DFT results

compound & symmetry & system & theory & remark & surface energy σ [J/m2] \\
\hline
ordered Hf$_{0.5}$Zr$_{0.5}$O$_2$ & Pmmn, No. 59 & (0 1 0) face, 3.6 Å slab & DFT (PBEsol) & doubtful: it includes the strain energy of another functional's geometry & 0.98 \\